Simulation summary

RuCuAl$_{4}$ (I422) | r2SCAN (remark: doubtful: it includes the strain energy of another functional's geometry) | enthalpy of formation -0.32 eV per atom
tin antimonide (SnSb) (P6/mmm) | vdW-DF-cx | enthalpy of formation 0.02 eV per atom
SeMoO$_{6}$ (Amm2) | PBE (remark: doubtful: it includes the strain energy of another functional's geometry) | enthalpy of formation -0.86 eV per atom
copper indium diselenide (CuInSe$_{2}$) (C2/m) | PBE | enthalpy of formation -0.27 eV per atom [observed: CuInSe2 (I-42d): formation enthalpy = -200 kJ/mol, or -0.52 eV/atom]
ZrTiC (R3m) | PBEsol (remark: doubtful: it includes the strain energy of another functional's geometry) | enthalpy of formation -0.66 eV per atom
SrSi2-type barium disilicide | MACE-MPA-0 (machine-learned potential) | enthalpy of formation -0.35 eV per atom [observed: BaSi2 (Pnma): formation enthalpy = -0.529 eV/atom (298 K)]
Li$_{20}$ErGd$_{2}$As$_{6}$ (Fm$\bar{3}$m) | PBE+U | enthalpy of formation -0.41 eV per atom
Sc$_{3}$GaN$_{4}$ (R$\bar{3}$m) | PET-MAD-S 1.6 (machine-learned potential) | enthalpy of formation -1.71 eV per atom
CGeSi$_{6}$ (P3m1) | r2SCAN (remark: doubtful: it includes the strain energy of another functional's geometry) | enthalpy of formation 0.27 eV per atom
AgCu$_{5}$Al$_{6}$ (Pmmm) | r²SCAN+SOC (remark: doubtful: it includes the strain energy of another functional's geometry) | enthalpy of formation -0.13 eV per atom
Zr$_{3}$Si$_{3}$N$_{8}$ (R3) | PBEsol | enthalpy of formation -1.24 eV per atom
CaSnZr$_{2}$O$_{6}$ (P4/mmm) | PBEsol | enthalpy of formation -2.83 eV per atom
B20 CoSi (P213) | revPBE | enthalpy of formation -0.55 eV per atom [observed: formation enthalpy = -0.52 eV/atom (FeSi type)]
InGa$_{2}$P$_{3}$ (Imm2) | PET-OMat-S (machine-learned potential) | enthalpy of formation -0.35 eV per atom
LuGaO$_{3}$ (Cm) | PBE+D4 | enthalpy of formation -2.55 eV per atom
lithium zinc thiophosphate (LiZnPS$_{4}$) (I$\bar{4}$) | PBEsol | enthalpy of formation -0.68 eV per atom
HgGa$_{2}$As$_{2}$ (Cmmm) | LDA | enthalpy of formation 0.06 eV per atom
TaNb$_{4}$N$_{5}$ (R$\bar{3}$m) | PET-OMAD-S (machine-learned potential) | enthalpy of formation -1.17 eV per atom
titanium nitride (TiN) (I4/mmm) | SevenNet-l3i5 (machine-learned potential) (remark: doubtful: it includes the strain energy of another functional's geometry) | enthalpy of formation -1.42 eV per atom [observed: TiN (face-centred cubic, Fm-3m): formation enthalpy = -80.5 kcal/mol]
In$_{2}$AsSb (P$\bar{4}$m2) | r2SCAN | enthalpy of formation -0.29 eV per atom
RuRh (Pm$\bar{3}$m) | LDA (remark: doubtful: it includes the strain energy of another functional's geometry) | enthalpy of formation 0.61 eV per atom
ScYO$_{3}$ (R$\bar{3}$c) | LDA | enthalpy of formation -3.62 eV per atom
MgCdSn$_{2}$O$_{4}$ (Pm) | MACE-MPA-0+D3(BJ) (machine-learned potential) | enthalpy of formation -1.63 eV per atom
ZrSn$_{3}$S$_{8}$ (R$\bar{3}$m) | PBE (remark: doubtful: it includes the strain energy of another functional's geometry) | enthalpy of formation -0.54 eV per atom
InGa$_{2}$Al$_{3}$As$_{6}$ (Pm) | LDA (remark: doubtful: it includes the strain energy of another functional's geometry) | enthalpy of formation -0.36 eV per atom
hafnium nitride (HfN) (P6$_{3}$/mmc) | PBEsol | enthalpy of formation -1.60 eV per atom [observed: HfN (B1, Fm-3m): formation enthalpy = -88.2 kcal/mol (298 K)]
CdZnO$_{2}$ (R3m) | PBEsol | enthalpy of formation -1.19 eV per atom
SnSi$_{3}$O$_{8}$ (Fmm2) | SevenNet-0 (machine-learned potential) | enthalpy of formation -2.43 eV per atom
ZrNbNO$_{3}$ (P2$_{1}$) | PBEsol | enthalpy of formation -2.69 eV per atom
GaAl$_{2}$N$_{3}$ (P3m1), P3m1 configuration, 33% heteroatomic pairs | PBEsol+D3(BJ) (remark: doubtful: it includes the strain energy of another functional's geometry) | enthalpy of formation -1.19 eV per atom
CsKS (F$\bar{4}$3m) | LDA | enthalpy of formation -1.14 eV per atom
Li4AgInPb2 (R-3m) | PBEsol | enthalpy of formation -0.28 eV per atom